Calculated properties

Task: estimate the RPBE result for a single Mg adatom at a triangular-microfacet step edge (B step) on the (0001) face of Ti (remark: the same calculation in r2SCAN+rVV10 missed its lab check on metal adatoms).
Answer: adsorption energy at the step's foot, from the free atom (negative if bound) -1.773 eV

Q: What does r²SCAN+rVV10 give for a single Zn atom adsorbed at a close-packed step of Cu(100) (remark: this method missed its lab check on metal adatoms)?
A: The adsorption energy at the step's foot, from the free atom (negative if bound) is -2.105 eV.